Simulation summary

Compound, System, Theory, Remark, Energy relative to 0.25 perovskite SrTiO3 + 0.75 perovskite SrHfO3 [meV per formula unit]
perovskite SrTiO3 with 6 Hf for Ti in 8 formula units, "one quasi-random cell, stress-free", HSE06 on r²SCAN+rVV10 geometries, not checked against measurements, 50.7